Calculated properties

r2SCAN meta-GGA run on scandium tantalum tungsten carbide (Sc2TaWC4) (P2/m) finished: shortest W–C bond length = 2.18 Å, shortest Ta–C bond length = 2.21 Å, shortest Sc–C bond length = 2.29 Å
r2SCAN meta-GGA run on Ta2MnPd8 (C2/m) finished: shortest Ta–Pd bond length = 2.64 Å, shortest Mn–Pd bond length = 2.73 Å
r²SCAN+rVV10 run on AgPuBr4 (C2/m) finished: shortest Pu–Br bond length = 2.83 Å, shortest Ag–Br bond length = 2.86 Å
r2SCAN meta-GGA run on Ti-Nb-Mo compound TiNb2Mo5 (I4/mmm) finished: Mo–Mo nearest-neighbor distance = 2.76 Å, shortest Nb–Mo bond length = 2.76 Å, shortest Ti–Mo bond length = 2.76 Å
r2SCAN meta-GGA run on rubidium manganese sulfide (RbMn5S8) (P1) finished: shortest Mn–S bond length = 2.29 Å, shortest Rb–S bond length = 3.32 Å
r2SCAN meta-GGA run on La-Pt-Ga compound La2PtGa (P21/m) finished: shortest Pt–Ga bond length = 2.85 Å, shortest La–Pt bond length = 3.04 Å
r²SCAN+rVV10 run on Y5As4Te (C2/m) finished: shortest Y–As bond length = 2.84 Å, shortest Y–Te bond length = 3.06 Å
r2SCAN meta-GGA run on B2 MgAg (Pm-3m) finished: shortest Mg–Ag bond length = 2.86 Å
r2SCAN meta-GGA run on Y-Sc-Pd compound YSc2Pd2 (P4/mbm) finished: shortest Sc–Pd bond length = 2.87 Å, shortest Y–Pd bond length = 2.94 Å
r2SCAN meta-GGA run on YCuSn (P63/mmc) finished: shortest Cu–Sn bond length = 2.58 Å, shortest Y–Cu bond length = 3.20 Å
r2SCAN meta-GGA run on Cu-Ga-Sn compound CuGaSn (F-43m) finished: shortest Cu–Ga bond length = 2.64 Å, shortest Cu–Sn bond length = 2.64 Å
r²SCAN+rVV10 run on La6Sb2Te3Se (C2/m) finished: shortest La–Se bond length = 3.07 Å, shortest La–Sb bond length = 3.18 Å, shortest La–Te bond length = 3.25 Å
r²SCAN+rVV10 run on lanthanum iridium iodide (La4Ir2I3) (P-3m1) finished: shortest La–Ir bond length = 2.85 Å, shortest La–I bond length = 3.31 Å
r2SCAN meta-GGA run on Na4PaO5 (I4/m) finished: shortest Pa–O bond length = 2.09 Å, shortest Na–O bond length = 2.34 Å
r2SCAN meta-GGA run on CrMn3 (P-4m2) finished: Mn–Mn nearest-neighbor distance = 2.39 Å, shortest Cr–Mn bond length = 2.63 Å
r²SCAN+rVV10 run on rubidium cerium plutonium sulfide (Rb4CePu3S8) (R-3m) finished: shortest Pu–S bond length = 2.82 Å, shortest Ce–S bond length = 2.86 Å, shortest Rb–S bond length = 3.32 Å